Calculations on an C atom in an interstitial site of the asymmetric 70° (10 -6 -4 1)/(8 -6 -2 -9) GB in hcp Ru (site ranked 1 of 94 from the most stable by a learned potential, 0.99 solute atoms per nm²) with PBEsol + Landauer transport (remark: the same calculation in r2SCAN missed its lab check on pure metals' clean boundaries) yield a ΔγGB (specific resistance change from the clean GB) of -0.025 fΩ m², a specific resistance (resistance × area) of 0.738 fΩ m², an average reflection probability R for electrons incident from the (10 -6 -4 1) grain of 50.7 %, an average reflection probability R for electrons incident from the (8 -6 -2 -9) grain of 56.7 % and a Landauer G/A of 0.7274 ×10¹⁵ S/m².

Calculations on Cl at the Σ7 (111) twist grain boundary in fcc Cu (substituting for Cu, 2.58 solute atoms per nm²) with LAK + Landauer transport (remark: the same calculation in r2SCAN missed its lab check on pure metals' clean boundaries; the solute changed the boundary's structure; may not be converged) yield a ΔγGB (specific resistance change from the clean GB) of 0.346 fΩ m², a specific resistance (resistance × area) of 0.450 fΩ m², a 1 − T̄ (T̄ = mean electron transmission probability) of 33.4 % and a Landauer G/A of 0.7419 ×10¹⁵ S/m².

Calculations on Sn at the Σ3 (111)[1-10] symmetric tilt grain boundary in bcc Mo (substituting for Mo, 2.91 solute atoms per nm²) with LAK + Landauer transport (remark: the same calculation in r2SCAN missed its lab check on pure metals' clean boundaries; may not be converged) yield a ΔγGB (specific resistance change from the clean GB) of 0.203 fΩ m², a specific resistance (resistance × area) of 1.01 fΩ m², a 1 − T̄ (T̄ = mean electron transmission probability) of 54.0 % and a Landauer G/A of 0.5348 ×10¹⁵ S/m².

Calculations on Sn on the Al site at the Σ3 (112)[1-10] symmetric tilt grain boundary of CsCl-type NiAl (1.24 solute atoms per nm²) with r²SCAN + Landauer transport (remark: this method missed its lab check on pure metals' clean boundaries; may not be converged) yield a ΔγGB (specific resistance change from the clean GB) of 0.021 fΩ m², a specific resistance (resistance × area) of 0.312 fΩ m², a 1 − T̄ (T̄ = mean electron transmission probability) of 24.6 % and a Landauer G/A of 0.7895 ×10¹⁵ S/m².